formula  symmetry  system  method  result
Ba2CrO3F  P4/nmm  -  PBEsol+DMFT  largest screened d-shell local moment in the paramagnetic phase 2.901 μ_B; maximum instantaneous local moment of a d shell 3.042 μ_B
Fe₃Ir  R3̄m  Pt substituting for Ir, sublattice concentration 1/8  PBEsol+DMFT  largest screened d-shell local moment in the paramagnetic phase 2.246 μ_B; maximum instantaneous local moment of a d shell 2.596 μ_B
CaNi2In2  I4/mmm  (100) surface, 4.3 Å film  PBEsol+DMFT  largest screened d-shell local moment in the paramagnetic phase 0.066 μ_B; maximum instantaneous local moment of a d shell 0.957 μ_B; quasiparticle mass enhancement 1.235
Ir2CoZn  I-4m2  (100) surface, 7.4 Å film  PBEsol+DMFT  largest screened d-shell local moment in the paramagnetic phase 1.054 μ_B; maximum instantaneous local moment of a d shell 1.679 μ_B; quasiparticle mass enhancement 1.869
IrNi₃Si₂  Pmc2₁  Fe substituting for Ni (next to 8 Ni and 5 Si), sublattice concentration 1/12  PBEsol+DMFT  largest screened d-shell local moment in the paramagnetic phase 1.601 μ_B; maximum instantaneous local moment of a d shell 2.150 μ_B
MnPdTe4  -  (010) film, about 8 Å thick ({11-20} on the underlying hexagonal axes), with Cd for the outermost Mn  PBEsol+DMFT  largest screened d-shell local moment in the paramagnetic phase 2.773 μ_B; maximum instantaneous local moment of a d shell 3.071 μ_B
ZrIrCo₄  F4̄3m  Zn substituting for Co, sublattice concentration 1/16  PBEsol+DMFT  largest screened d-shell local moment in the paramagnetic phase 0.654 μ_B; maximum instantaneous local moment of a d shell 1.556 μ_B
Mn₅Fe₂Ni₃(110)  Cmmm  4.6-Å-thick slab  PBEsol+DMFT  largest screened d-shell local moment in the paramagnetic phase 3.817 μ_B; maximum instantaneous local moment of a d shell 3.914 μ_B